formula & space group & functional & result \\
\hline
monoclinic Rb$_{2}$PbHg$_{2}$Se$_{4}$ & C2/m, #12 & r2SCAN+rVV10 shifted to the HSE06 gap & refractive index for 589 nm light polarised at an angle of 29° to the a-axis 3.05; refractive index at 589 nm at 48° to the c axis 3.14; index of refraction along b at a wavelength of 589 nm 3.40 \\
monoclinic KH$_{3}$Se$_{2}$O$_{8}$ & P2$_{1}$/c, #14 & r2SCAN shifted to the HSE06 gap & refractive index at 589 nm at 7° to the c axis 1.57; index of refraction along b at a wavelength of 589 nm 1.62; index of refraction at 589 nm approximately perpendicular to the bc-plane 1.64 \\